First-principles data

With DFT-HSE06, we obtain for CoIrSr2Si2 in P-4m2 an electronic DOS in a window of about ±0.4 eV centered on the Fermi energy of 0.408 states/eV per atom.

Calculations on neutral antisite Nb on the Cr sublattice (Nb_Cr) in a sheet of Cr2NbSe6 (supercell of 27 atoms) with DFT-PBEsol yield a vacuum work function of 5.1 eV.

Calculations on the (11-20) surface of BaNiF6 in R-3m (7.3 Å film) with SG4 (remark: doubtful: it includes the strain energy of another functional's geometry) yield a surface energy per unit area of 0.2 J/m².

With DFT-HSE06, we obtain for PtCs2F4Cl2 in I4/mmm a calculated Eg of 3.8 eV.

With WC, we obtain for RbKNaSb in F-43m an electron effective mass of 0.09 m₀.

Calculations on ZnNiCoGe in F-43m with r2SCAN+rVV10 yield a mean atomic volume of 12 Å³ per atom.

With HSE12s, we obtain for the (010) FeMnGe surface in Pmmn (5.7 Å slab) (remark: doubtful: it includes the strain energy of another functional's geometry) a surface energy per unit area of 1.0 J/m².

With vdW-DF2, we obtain for the (110) Bi3AgO4Br2 surface in Amm2 (3.9 Å slab) a conduction band minimum below the vacuum level of 4.0 eV.

With vdW-DF2, we obtain for V5TiS6 in P-31m a mean atomic volume of 15 Å³ per atom.

With r2SCAN+rVV10, we obtain for Mo2FeCsO8 in P-3 (remark: not the ground state) a maximum local spin moment of 4.075 μB.

Calculations on the (100) Au2Pd6Zr surface in C2/m (4.2 Å slab) with DFT-r2SCAN yield a vacuum work function of 5.1 eV.

Calculations on the neutral Se self-interstitial (Se_i) in Ga3In4Te6Se in P-1 (supercell of 28 atoms) with DFT-PBEsol yield an electronic DOS in a window of about ±0.4 eV centered on the Fermi energy of 0.418 states/eV per atom.